At the r2SCAN level, substitutional In on the Si site with added H near the HfO2/Si(001) interface (3.0 Å into the Si from interface 1, the upper (001) face of Si against HfO2) (remark: one site in one model; its depth differs with its charge; not checked against measurements) shows an E_bind (EF at Si VBM, relative to interstitial H at 7.9 Å depth in Si, positive = bound) of 1.81 eV, a binding energy relative to interstitial H at a depth of 7.9 Å in the Si (positive if bound) with the Fermi level at Si midgap of 2.03 eV and a hydrogen binding energy relative to its interstitial position 7.9 Å into the silicon (Fermi energy at the conduction-band minimum of Si, positive if favourable) of 1.65 eV.